Simulation summary

crystal; space group; theory; remark; maximum zone-center phonon frequency (no LO-TO splitting) [1/cm]
BaMg5Ga2; #71; PET-MAD-S 1.6 (machine-learned potential); without LO-TO splitting; 280
Ca2Mg3Au2Ga; Cm; GGA-PBEsol; without LO-TO splitting; 267
AuZnGe; #216; GGA-PBEsol; without LO-TO splitting; 157
Ca6IrAg5; #65; GGA-PBEsol; without LO-TO splitting; 209